Computed values

## hexagonal ordered Nb2CSi0.5Sn0.5 (space group No. 187)
r2SCAN-L results
density of states within about 0.2 eV of the Fermi energy: 0.501 states/eV per atom

## rhombohedral zirconium aluminum nitride (Zr2AlN) (space group No. 166)
DFT-LDA results
density of states within about 0.2 eV of the Fermi energy: 0.366 states/eV per atom
mean carrier speed at the Fermi energy: 4.526 10⁵ m/s

## tetragonal intermetallic V3Mo5 (space group No. 123), at 4 GPa
optB88-vdW results
remark: doubtful: the average over energy may be far from the value at the Fermi level itself, and can even change the other way
density of states within about 0.2 eV of the Fermi energy: 0.565 states/eV per atom

## InB3P4 (space group P-4m2)
DFT-LDA results
density of states within about 0.2 eV of the Fermi energy: 0.074 states/eV per atom

## Sc3Pt2Al (space group Immm)
HSE06 hybrid DFT results
density of states within about 0.2 eV of the Fermi energy: 0.474 states/eV per atom
modulus of rigidity (Hill average): 41.63 GPa
Young's modulus (Voigt–Reuss–Hill average): 111.4 GPa
νH: 0.339
longitudinal acoustic velocity (polycrystalline average): 4.596 km/s
vt (polycrystal): 2.271 km/s

## orthorhombic strontium zinc silicide (Sr2ZnSi) (space group No. 38)
MS2 results
density of states within about 0.2 eV of the Fermi energy: 0.586 states/eV per atom
mean carrier speed at the Fermi energy: 2.509 10⁵ m/s

## orthorhombic intermetallic Mo2RhCo (space group No. 47), +1.2% uniaxial strain along [001]
DFT (PBEsol) results
density of states within about 0.2 eV of the Fermi energy: 0.631 states/eV per atom
mean carrier speed at the Fermi energy: 4.787 10⁵ m/s
strain energy: 2.720 meV per atom
uniaxial normal stress (compression negative): 5.321 GPa

## Pd5In (space group P4/mmm)
r2SCAN meta-GGA results
density of states within about 0.2 eV of the Fermi energy: 0.894 states/eV per atom
unscreened plasma energy averaged over polarisation directions: 5.206 eV
intraband plasma energy for polarisation parallel to the basal plane: 5.151 eV
intraband plasma frequency ωp (E ∥ c): 5.315 eV
product of resistivity and electron mean free path, averaged over directions: 9.190 10⁻¹⁶ Ω m²
basal-plane resistivity scaling figure of merit (ρ0λ): 8.567 10⁻¹⁶ Ω m²

## tetragonal intermetallic Hf2Mo (space group No. 139)
OFR2 results
density of states within about 0.2 eV of the Fermi energy: 1.357 states/eV per atom
mean carrier speed at the Fermi energy: 3.367 10⁵ m/s

## rhombohedral intermetallic La2CoSn (space group No. 160), +1.6% biaxial strain in the (11-20) plane
optB88-vdW results
density of states within about 0.2 eV of the Fermi energy: 0.993 states/eV per atom
mean carrier speed at the Fermi energy: 2.166 10⁵ m/s
strain energy: 1.865 meV per atom
average in-plane stress (tensile positive): 0.681 GPa

## tetragonal intermetallic Ta2NbIr (space group No. 123)
r2SCAN+SOC results
density of states within about 0.2 eV of the Fermi energy: 0.627 states/eV per atom
mean carrier speed at the Fermi energy: 4.166 10⁵ m/s

## Pd2GeSi (space group Fm-3m)
DFT-LDA results
density of states within about 0.2 eV of the Fermi energy: 0.389 states/eV per atom
mean carrier speed at the Fermi energy: 8.449 10⁵ m/s

## hexagonal zinc nickel silicide (Zn2NiSi) (space group No. 194)
MS-PBEl results
density of states within about 0.2 eV of the Fermi energy: 0.283 states/eV per atom

## tetragonal intermetallic TiNiAl2 (space group No. 123)
DFT (PBEsol) results
density of states within about 0.2 eV of the Fermi energy: 0.601 states/eV per atom
mean carrier speed at the Fermi energy: 3.919 10⁵ m/s
modulus of rigidity (Hill average): 80.93 GPa
Young's modulus (Voigt–Reuss–Hill average): 203.3 GPa
elastic modulus C11: 223.5 GPa
elastic modulus C12: 92.94 GPa

## trigonal ordered ZrS0.5Se0.5Te (space group No. 156), -0.8% uniaxial strain along [11-20]
DFT-LDA results
density of states within about 0.2 eV of the Fermi energy: 0.432 states/eV per atom

## cubic intermetallic MgMoRuIr (space group No. 216), on the lattice of MgTaRuIr
mTASK results
density of states within about 0.2 eV of the Fermi energy: 0.855 states/eV per atom
mean carrier speed at the Fermi energy: 2.097 10⁵ m/s
spin polarization near the Fermi level: 79.15 %
maximum local spin moment: 0.769 μB

## tetragonal intermetallic Pd2Cu2InSn (space group No. 107), +1.6% biaxial strain in the (110) plane, other dimensions held
DFT (PBEsol) results
density of states within about 0.2 eV of the Fermi energy: 0.386 states/eV per atom
strain energy: 7.254 meV per atom
average in-plane stress (tensile positive): 4.205 GPa

## hexagonal intermetallic CuCo5 (space group No. 189)
AM05 results
density of states within about 0.2 eV of the Fermi energy: 0.784 states/eV per atom
spin polarization near the Fermi level: -58.64 %
maximum local spin moment: 1.598 μB

## Y2HfO3 (space group I4/mmm)
rMS-RPBEl results
density of states within about 0.2 eV of the Fermi energy: 0.344 states/eV per atom

## cubic intermetallic Mg2LaAg (space group No. 216)
optB86b-vdW results
density of states within about 0.2 eV of the Fermi energy: 0.553 states/eV per atom
mean carrier speed at the Fermi energy: 3.486 10⁵ m/s

## rhombohedral Mn4HgSTe4 (space group No. 160)
BLYP results
remark: not the ground state
density of states within about 0.2 eV of the Fermi energy: 0.528 states/eV per atom
spin polarization near the Fermi level: -71.88 %
maximum local spin moment: 4.384 μB

## cubic inverse perovskite Ba3SnN
vdW-DF2 results
density of states within about 0.2 eV of the Fermi energy: 1.552 states/eV per atom
modulus of rigidity (Hill average): 13.45 GPa
Young's modulus (Voigt–Reuss–Hill average): 35.36 GPa
elastic modulus C11: 42.43 GPa
elastic modulus C12: 26.31 GPa
elastic modulus C44: 18.97 GPa

## 1T-silicon ditelluride, +1% uniaxial strain along [11-20]
r2SCAN+D3(BJ) results
remark: doubtful
density of states within about 0.2 eV of the Fermi energy: 0.390 states/eV per atom

## MgLaCu2 (space group Fm-3m)
r2SCAN meta-GGA results
density of states within about 0.2 eV of the Fermi energy: 0.820 states/eV per atom
mean carrier speed at the Fermi energy: 4.154 10⁵ m/s

## Pd3CuIn2 (space group P4/mmm)
PBEsol+SOC results
density of states within about 0.2 eV of the Fermi energy: 0.396 states/eV per atom

## hexagonal intermetallic TiAg3 (space group No. 194), -2% biaxial strain in the (0001) plane
HSE06 hybrid DFT results
density of states within about 0.2 eV of the Fermi energy: 0.439 states/eV per atom
spin polarization near the Fermi level: 12.88 %
maximum local spin moment: 1.520 μB

## TiCuAl2 (space group P4/mmm)
WC results
density of states within about 0.2 eV of the Fermi energy: 0.466 states/eV per atom
mean carrier speed at the Fermi energy: 4.562 10⁵ m/s

## tetragonal intermetallic RhNi2Sn (space group No. 123)
DFT (PBEsol) results
density of states within about 0.2 eV of the Fermi energy: 1.071 states/eV per atom
mean carrier speed at the Fermi energy: 2.134 10⁵ m/s
spin polarization near the Fermi level: -19.19 %
modulus of rigidity (Hill average): 84.60 GPa
Young's modulus (Voigt–Reuss–Hill average): 222.6 GPa
elastic modulus C11: 288.4 GPa

## trigonal niobium titanium ruthenium nitride (NbTi2RuN4) (space group No. 156)
HSE12s results
density of states within about 0.2 eV of the Fermi energy: 0.386 states/eV per atom

## tetragonal ordered PtTa0.75Nb0.25 (space group No. 139), on the lattice of Pt4NbV3
r2SCAN meta-GGA results
density of states within about 0.2 eV of the Fermi energy: 0.458 states/eV per atom

## tetragonal LaRh2B2C (space group No. 139), on the lattice of LaRh2B2N
DFT (PBEsol) results
density of states within about 0.2 eV of the Fermi energy: 0.363 states/eV per atom

## tetragonal manganese cadmium silicide (Mn2CdSi) (space group No. 123)
optPBE-vdW results
density of states within about 0.2 eV of the Fermi energy: 0.635 states/eV per atom
mean carrier speed at the Fermi energy: 3.382 10⁵ m/s
spin polarization near the Fermi level: -43.44 %
maximum local spin moment: 2.354 μB